Crystal & System & Method & Bader charge of Zn [e] & Hirshfeld moment of Zn [μB] & Net spin moment [μB] & Shortest Zn-O distance [Å] \\
\hline
single Zn atom on free-standing monolayer 1H-WSe$_2$ with one Se of the top layer substituted by O & where it lands from above & r²SCAN+rVV10 & 0.15 & 0.00 & 0.0 & 2.42 \\